First-principles data

A 2D sheet of Mo1 S3 Se1 W1 was studied in HSE06 (remark: doubtful), where its electron affinity equals 4.24 eV. Within r²SCAN, Zr2AgAl2 (P4/mbm) is found to have a lattice constant a of 6.658 Å and a lattice constant c of 4.308 Å. Within HSE06, C5 Hf1 Nb2 Ta2 (C2/m, monoclinic) (remark: doubtful: it includes the strain energy of another functional's geometry) is found to have an energy of formation of -0.80 eV per atom. A (001)-oriented surface of Cu1 La1 O3 (P2_1/c, monoclinic) (12.5 Å film) was studied in HISS (remark: doubtful: it includes the strain energy of another functional's geometry), where its surface energy equals 0.91 J/m².